Computed values

1. tin sulfide SnS2 (space group P-3m1), 1T polytype, shearing of (0001) planes in the [-1100] direction, other stresses allowed to relax: r2SCAN+rVV10 (remark: the indices depend on the axes' setting, which may be turned 180° about c from the usual one) smallest tin–sulfur separation at maximum stress between atoms that were neighbours at zero strain 2.56 angstrom, maximum Sn–S bond length at peak stress (bonds as defined in the unstrained crystal) 2.58 angstrom